First-principles data

CaHgBr2(11-20) surface (space group R-3m), t_film = 6.2 Å | MVS | ionization potential: 5.3 eV